{"formula": "an O vacancy with added F near the interface of Al-doped HfO2/SiO2 on Si(001)", "case": "0.5 Å into the amorphous SiO2 from interface 2, the first interface of SiO2 with HfO2", "xc": "HSE", "remark": "one site in one model; includes a wider rearrangement of the stack; not checked against measurements", "E_b,F (positive if bound) w.r.t. interstitial F 1.5 Å into amorphous SiO₂ at E_F = E_V(Si) [eV]": 1.94}
{"formula": "am-Ga₂O₃", "case": "O atom (bonded to 3 Ga; 3.93 Å from the defect) at interstitial H (charge +1; as a hydroxyl; nearest metals Ga at 2.4 Å, Ga at 2.4 Å, Ga at 2.6 Å, Ga at 2.7 Å and Ga at 3.4 Å)", "xc": "HSE06 on r2SCAN geometries", "remark": "such values missed their lab check; a learned potential made the glass", "¹⁷O quadrupolar coupling constant C_Q [MHz]": 6.00}
{"formula": "bixbyite diindium trioxide", "case": "(Sn_In + N_O) complex, charge +1, spin 1/2, on the In site with 6 O at a mean 2.18 Å, about C1 symmetry, nucleus: O with 1 Sn at 2.11 Å and 3 In at 2.21 to 2.29 Å, 2.82 Å from the atom with the most spin", "xc": "DD-PBE0 on HSE06 geometries", "isotropic hyperfine parameter a for ¹⁷O [MHz]": -8.71, "anisotropic part b of the ¹⁷O hyperfine interaction (A∥ = a_iso + 2b) [MHz]": -7.58, "¹⁷O quadrupole coupling constant [MHz]": 2.72, "net unpaired spin inside the atomic Voronoi polyhedron [electrons]": 0.040}
{"formula": "gaseous GaMe(CF3)", "case": "name: methyl(trifluoromethyl)gallium", "xc": "binary-encounter-Bethe (BEB) theory on G0W0 levels//ωB97X-D3(BJ)", "remark": "not checked against measurements", "rate coefficient for ionization by electron impact (Maxwell–Boltzmann distribution, k_BT_e = 2 eV) [m³/s]": 2.6e-16, "rate coefficient for ionization by electron impact (Maxwell–Boltzmann distribution, k_BT_e = 3 eV) [m³/s]": 1.8e-15, "rate coefficient for ionization by electron impact (Maxwell–Boltzmann distribution, k_BT_e = 5 eV) [m³/s]": 1.2e-14, "rate coefficient for ionization by electron impact (Maxwell–Boltzmann distribution, k_BT_e = 10 eV) [m³/s]": 6.5e-14}
{"formula": "in-plane O diffusion at the Ir(111)/TiN(111) coincidence interface (Ti-terminated TiN)", "case": "matched at 16:13 surface cells, rotated by 13.9°, TiN strained by 0.8% and 0.8%", "xc": "GGA-PBEsol", "remark": "the same calculation in r2SCAN missed its lab check; an idealized interface; metastable, as the host can rebuild around the defect", "activation energy for diffusion along [1̄01] (including any defect formation energy) [eV]": 1.47, "activation energy for diffusion along [12̄1] (including any defect formation energy) [eV]": 1.47, "minimum activation energy over directions, referenced to bulk diffusion [eV]": -1.18, "ΔQ + E_seg for the direction of lowest activation energy, with ΔQ = Q_gb − Q_bulk [eV]": -4.47}
{"formula": "hafnium zirconate", "sg": "Pc", "case": "(Hᵢ + Al_Zr) complex, net spin 0 μB at charge 0 and 1 μB at charge -1", "xc": "r²SCAN", "remark": "one charge is never the lowest (negative U); one charge would lose its carrier to a band", "ΔQ (0/-1) [amu^½ Å]": 2.16, "maximum atomic displacement between charge states 0 and -1 [Å]": 0.19}
{"formula": "zinc-blende GaAs", "sg": "F-43m", "case": "As on Ga's site next to O on As's site, charge 0, spin 1/2, about C3v symmetry, nucleus: As with 3 As at 2.49 Å, part of the defect and with the most spin", "xc": "HSE", "remark": "this charge is never the stable one; the cell is far too small for this state; the isotropic part lacks core polarization; in a test radical the isotropic part was over 25% off the all-electron value", "isotropic hyperfine coupling to arsenic-75 [MHz]": 691, "⁷⁵As dipolar hyperfine coupling A_dip (A∥ = A_iso + 2A_dip) [MHz]": 17.7}
{"formula": "perovskite-type BaTiO₃ in which lanthanum replaces 4 of the barium atoms and aluminum replaces 4 of the titanium atoms in 8 formula units", "case": "one quasi-random cell, stress-free, space group Cc, pseudocubic axes a ≤ b ≤ c", "xc": "GGA-PBEsol", "remark": "not checked against measurements", "a-axis length [Å]": 3.878, "lattice parameter b [Å]": 3.878, "c lattice parameter [Å]": 3.886, "V_cell/Z [Å³]": 58.43, "average inter-octahedral bond angle at the shared anions [degrees]": 174.8}
{"formula": "the gas-phase dissociation NbCl5(PMe3)⁺ → NbCl5 + PMe3⁺", "xc": "ωB97M-V//ωB97X-D3(BJ)", "remark": "not checked against measurements", "D(0 K) [eV]": 0.35}
{"formula": "layered hexagonal phase of ZnO with a calcium cation fraction of 25%, constrained to stay flat", "case": "clamped to the wurtzite phase's (0001) plane at -3% biaxial strain, one quasi-random Zn36Ca12O48 cell", "xc": "GGA-PBEsol", "remark": "not checked against measurements", "cell length a [Å]": 3.264, "c-axis lattice constant [Å]": 5.643}
{"formula": "the reaction H2* → 2 H* on Al/Ir-terminated IrAl(110) precovered with 3.9 Al per nm²", "case": "1.02 nm² cell", "xc": "RPBE//rev-vdW-DF2", "remark": "not checked against measurements", "reaction energy with each species adsorbed separately [eV]": -1.26}
{"formula": "zincblende SiGe", "case": "W_Si, an ordered alloy, charge 0, spin 1, about Td symmetry, nucleus: Ge with 3 Si at 2.40 Å and 1 W at 2.49 Å, 2.49 Å from the atom with the most spin, mean of 4 alike", "xc": "PBEsol on HSE06 geometries", "remark": "the isotropic part lacks core polarization", "isotropic hyperfine coupling A_iso of the ⁷³Ge nucleus [MHz]": 11.5, "⁷³Ge axial hyperfine parameter b (defined by A∥ = a + 2b) [MHz]": 0.47}
{"formula": "molybdenum", "sg": "Im3̄m", "case": "F_Mo–H_i pair (with F off-center), 108-site supercell, 2.66 Å apart, sharing 2 host neighbours, F beside 5 Mo, H beside 4 Mo", "xc": "RPBE on rescaled r2SCAN geometries", "remark": "not checked against measurements; may include binding to the vacancy beside F; the interaction reaches far, so further shells and periodic images may matter", "binding energy of the complex (positive if association is favoured) [eV]": 0.083}
{"formula": "diamond-cubic germanium", "case": "(P_Ge + Bi_Ge) complex, net spin 1 μB at charge +1 and 0 μB at charge 0", "xc": "HISS", "remark": "one charge is never the lowest (negative U); it has rearranged away from the named sites; one vibration describes it poorly; from an extrapolated curve; such barriers missed their lab check, and real ones can be far lower", "height of the crossing point above the initial-state minimum in the configuration coordinate diagram, electron capture at q = +1 [eV]": 0.20}
{"formula": "diamond (carbon)", "case": "(V_C + Sn_C) complex, charge 0, spin 1, about D3d symmetry, nucleus: C with 4 C at 1.51 to 1.56 Å, 1.51 Å from the atom with the most spin, mean of 12 alike", "xc": "r2SCAN on HSE06 geometries", "net unpaired spin inside the atomic Voronoi polyhedron [electrons]": 0.004}
{"formula": "NH₂ on clean sphalerite-structure ZnS(110)", "case": "coverage 0.82 per nm², intact", "xc": "r2SCAN+rVV10", "shortest N(adsorbate)-Zn(surface) bond length [Å]": 2.00, "smallest H-acceptor separation among adsorbate-donated N-H···S hydrogen bonds [Å]": 2.57, "maximum change in N–H bond length upon adsorption [Å]": -0.008}
{"formula": "bare Ru(0001)", "case": "band of the rock of CH3 bonded to Ru and Si (mixed with the rock of CH3 bonded to Si; the highest in wavenumber of 3 such; one mode per cell) at the reacting site before the step SiMe3* → SiMe2* + Me* (earlier: SiMe3(NMe2) dissociates at its bond to NMe2), 1.0 nm² cell", "xc": "r2SCAN+rVV10", "remark": "such values missed their lab check in r2SCAN+rVV10", "vibrational frequency in the harmonic approximation [cm^-1]": 830, "harmonic frequency ω of the deuterated analog (D for H) [cm^-1]": 675}
{"formula": "YAl₃N₄", "sg": "Cm", "case": "Ce_Al, an ordered alloy, on the 2a site with 4 N neighbours at a mean 1.96 Å", "xc": "DD-RSH-CAM", "remark": "not checked against measurements", "FWHM at 300 K of the luminescence from electron capture by a centre of charge +1 [eV]": 0.68}
{"formula": "Gd-doped orthorhombic Pbcn HfO₂ with 6.25% of cation sites doped and charge-compensating O vacancies on 1.56% of O sites", "case": "clamped to the polar phase's (001) plane at -3% biaxial strain, in its own lowest orientation, one quasi-random Hf30Gd2O63 cell", "xc": "HSE06 on r2SCAN+rVV10 geometries", "remark": "not checked against measurements", "total energy difference with respect to the Pca2_1 ferroelectric film [meV per formula unit]": -43.8}
{"formula": "MgZn₃Se₄", "sg": "P4̄3m", "case": "Li_Zn, an ordered alloy, in the growth that favours it most, with chemical potentials relative to the elements of -2.13 eV for Li and -1.67 eV for Zn", "xc": "r2SCAN with HSE06 band edges + a polaron self-interaction correction", "remark": "not checked against measurements", "defect formation energy ΔH_D,q (q = 0, E_F = E_V) [eV]": 1.02}
{"formula": "monoclinic ZrO2", "sg": "P21/c", "case": "Al on Zr's site next to N on O's site, charge -1, spin 1/2, on the O site with 3 Zr at a mean 2.09 Å, about C1 symmetry, nucleus: O with 3 Zr at 2.04 to 2.17 Å, 2.98 Å from the atom with the most spin", "xc": "PBEsol on HSE06 geometries", "remark": "this charge is never the stable one", "isotropic hyperfine parameter a for ¹⁷O [MHz]": -3.92, "anisotropic part b of the ¹⁷O hyperfine interaction (A∥ = a_iso + 2b) [MHz]": -4.50, "¹⁷O quadrupole coupling constant [MHz]": -0.60, "net unpaired spin inside the atomic Voronoi polyhedron [electrons]": 0.029}
{"formula": "SiOC(CH3)(CHC(CH3)(O)) adsorbed on Rh(100)", "xc": "r2SCAN+rVV10//rev-vdW-DF2", "remark": "the same calculation in rev-vdW-DF2 missed its lab check", "E_form using CH₄, H₂O, SiH₄ and H₂ gases as references [eV]": 1.82}
{"formula": "one Ag adatom on the clean monoclinic HfO₂(1̄11) surface", "xc": "transition-state theory on rev-vdW-DF2 with r2SCAN+rVV10's prefactor", "remark": "the same calculation in r2SCAN+rVV10 missed its lab check on barriers", "jump rate per path along the easiest diffusion direction at 25 °C [s⁻¹]": 1.2e+08, "jump rate per path along the easiest diffusion direction at 100 °C [s⁻¹]": 8.5e+08, "jump rate per path along the easiest diffusion direction at 250 °C [s⁻¹]": 8.2e+09, "jump rate per path along the easiest diffusion direction at 400 °C [s⁻¹]": 2.9e+10}
{"formula": "amorphous Ga-Zn-O with Ga:Zn = 1:2", "case": "O atom (bonded to 1 Ga and 2 Zn; 3.15 Å from the defect) at interstitial H (charge +1; as a hydroxyl; nearest metals Zn at 2.4 Å, Zn at 2.5 Å, Zn at 2.6 Å, Zn at 3.2 Å and Zn at 3.2 Å)", "xc": "r²SCAN", "remark": "not checked against measurements; a learned potential made the glass; without the cell's charged background, about 0.2 eV higher per unit of positive charge; with the core hole its sign may differ", "initial-state contribution to the O 1s binding energy shift from the average over O atoms in the defect-free film [eV]": -0.43, "initial-state O 1s core-level shift (CLS) from the same atom's binding energy in the pristine structure [eV]": -0.13}
{"formula": "the reaction (Cp)* → cyclo[CCHCHCHCH]* + H* on Si-terminated hexagonal MoSi2(10-11)", "xc": "r2SCAN+rVV10//rev-vdW-DF2", "remark": "the same calculation in rev-vdW-DF2 missed its lab check", "activation energy from the adsorbed reactant [eV]": 1.24}
{"formula": "(100)-cut slab of B1-MgO (Fm-3m) with 7 cationic layers and vacuum on both sides", "case": "3×3 cell, bare, doped with 1 Be for Mg per 79 Å² cell, dopants in the second cation layer", "xc": "PBEsol on r2SCAN+rVV10 geometries", "remark": "the same calculation in r2SCAN+rVV10 missed its lab check", "energy change on moving Be from the film's middle to the site, negative if favorable [eV per Be]": -0.051}
{"formula": "amorphous Ga-Zn-O with Ga:Zn = 1:1", "case": "Zn atom (neighbours O at 1.90, 1.90, 2.10 and 2.19 Å; nearest metal Zn at 3.05 Å; 4.84 Å from the defect) at an O vacancy holding one H (charge 0; as H on metal; the missing O was bonded to 1 Ga and 3 Zn; nearest metals Zn at 1.8 Å, Zn at 1.9 Å, Ga at 1.9 Å, Ga at 2.9 Å and Zn at 3.0 Å)", "xc": "HSE06 on r2SCAN geometries", "remark": "not checked against measurements; a learned potential made the glass; it may ionize in a larger cell; the isotropic part lacks core polarization; this form is never the stable one in HSE06", "Fermi contact term a_iso for ⁶⁷Zn [MHz]": 30.7, "principal ⁶⁷Zn hyperfine coupling constant of smallest magnitude [MHz]": 29.9, "⁶⁷Zn HFC tensor principal value of intermediate magnitude [MHz]": 30.3, "largest-magnitude ⁶⁷Zn A-tensor principal component [MHz]": 31.9}
{"formula": "reaction Al(iPr-amd)I* → AlI* + iPr-amd* on Al/Cu-terminated θ-CuAl2(101)", "case": "iPr-amd: N,N'-diisopropylacetamidinate", "xc": "optB88-vdW//rev-vdW-DF2", "remark": "this method puts whole depositions too far uphill", "reaction energy with each species adsorbed separately [eV]": 0.48}
{"formula": "amorphous Ga-Zn-O with Ga:Zn = 2:1", "case": "O atom (bonded to 3 Ga and 1 Zn; to 2 Ga and 1 Zn without the defect; 3.30 Å from the defect) at interstitial H (charge -1; as H on metal; nearest metals Zn at 1.6 Å, Ga at 1.9 Å, Ga at 2.9 Å, Ga at 2.9 Å and Ga at 3.0 Å)", "xc": "LAK on r2SCAN geometries", "remark": "such values missed their lab check; a learned potential made the glass; usually not the lowest form at this charge", "¹⁷O quadrupolar coupling constant C_Q [MHz]": -3.83}
{"formula": "short-circuited Pt/BaTiO₃/Pt heterostructure (tetragonal P4mm film, all layers (001)-oriented)", "case": "17 cation planes thick, ending in BaO, fcc Pt strained to fit the film, abrupt single-domain model, with Ca in place of all the outermost cations at its top interface, polarized away from the top interface, reached by spontaneous reversal from the opposite polarity, planes counted from the interface that the polarization points away from", "xc": "r2SCAN+rVV10", "remark": "not checked against measurements", "average Bader charge of the cations in cation plane 7 [e]": 1.56, "average Bader charge of the cations in cation plane 8 [e]": 2.28, "average Bader charge of the cations in cation plane 9 [e]": 1.56, "average Bader charge of the cations in cation plane 10 [e]": 2.28, "average Bader charge of the cations in cation plane 11 [e]": 1.56, "average Bader charge of the cations in cation plane 12 [e]": 2.28}
{"formula": "amorphous In-Zn oxide (In:Zn = 1:1)", "case": "Zn atom (bonded to 5 O; 3.46 Å from the defect) at an O vacancy with one H 4.1 Å away (charge -1; as H on metal; the missing O was bonded to 2 In and 2 Zn; the metals nearest to the vacant site are Zn at 1.6 Å, In at 1.8 Å, In at 2.5 Å, In at 3.1 Å and Zn at 3.3 Å)", "xc": "LAK on r2SCAN geometries", "remark": "such values missed their lab check; a learned potential made the glass; metals trap two of the electrons, and in HSE06 such forms are almost never as stable as charge +1", "zinc-67 quadrupolar coupling C_Q [MHz]": -16.0}
{"formula": "polar o-Hf₀.₅Zr₀.₅O₂ co-doped on the cation sublattice with Al (6.25%) and Ta (6.25%)", "case": "(001) film at 0% biaxial strain, one quasi-random Hf14Zr14Al2Ta2O64 cell, single domain, axis 1 the long one and 3 along the polarization as counted from fluorite", "xc": "r2SCAN+rVV10", "remark": "not checked against measurements", "out-of-plane d33,f of a substrate-clamped film [pm/V]": -4.22}